Within r²SCAN+SOC, the AlZnBaSi2 (100) surface (I-4m2) (4.4 Å thick film) is found to have a density of states within about 0.2 eV of the Fermi level of 0.778 states/eV per atom. Within DFT-LDA, titanium(IV) selenide (TiSe2) (R-3m) is found to have a density of states within about 0.2 eV of the Fermi level of 0.311 states/eV per atom and a mean Fermi velocity of 3.692 10⁵ m/s. Within HSE06 hybrid DFT, IrMoTi3 (Cmcm) is found to have a density of states within about 0.2 eV of the Fermi level of 0.812 states/eV per atom. the Al4Ni3Ru2Ti (110) surface (P4mm) (4.2 Å thick film) was studied in DFT (PBEsol), where its density of states within about 0.2 eV of the Fermi level equals 0.686 states/eV per atom. AlAg2Ba (R-3m) was studied in HSE06 hybrid DFT, where its density of states within about 0.2 eV of the Fermi level equals 0.475 states/eV per atom and its mean Fermi velocity equals 6.634 10⁵ m/s. Within HSE06 hybrid DFT, the CuAg3 (11-20) surface (P-6m2) (8.4 Å thick film) is found to have a density of states within about 0.2 eV of the Fermi level of 0.216 states/eV per atom. the Y4ZnC2Bi (11-20) surface (P-6m2) (3.6 Å thick film) was studied in r2SCAN meta-GGA, where its density of states within about 0.2 eV of the Fermi level equals 0.446 states/eV per atom. Within r2SCAN meta-GGA, the PtCo2 (100) surface (C2/m) (7.7 Å thick film) is found to have a density of states within about 0.2 eV of the Fermi level of 0.783 states/eV per atom, a spin polarisation near the Fermi level of -70.49 % and a largest spin moment on one atom of 2.190 μB.